Within r²SCAN, Ti3Ru2PtFe3Al3 [Imm2] is found to have a bulk modulus B0 of 213 GPa.

AuAgCu2 [P2/m, No. 10] (keeping the Pd2AgAu lattice) was studied in PBEsol, where its frequency of the lowest Γ-point optical mode (negative values denote imaginary frequencies) equals 34.19 cm⁻¹.

Within r²SCAN, In3AuBa [I4mm, No. 107] is found to have a frequency of the lowest Γ-point optical mode (negative values denote imaginary frequencies) of 44.61 cm⁻¹.

Within r²SCAN, AuAg2Zr [I4/mmm, No. 139] is found to have a frequency of the lowest Γ-point optical mode (negative values denote imaginary frequencies) of 99.29 cm⁻¹.

SnSi6C [P-42m] (-1.2% biaxial strain in the (001) plane) was studied in PBEsol, where its average volume per atom equals 18.3 Å^3/atom.

Within r²SCAN, Cu2Pt3 [R-3m, No. 166] is found to have a ΔEf of -0.15 eV/atom.

Hf2Ba3O7 [I4/mmm, No. 139] was studied in B3PW91, where its calculated min. direct gap equals 5.564 eV.

Within PBEsol, WTiNa2N4 [I-4, No. 82] is found to have a ΔEf of -0.83 eV/atom.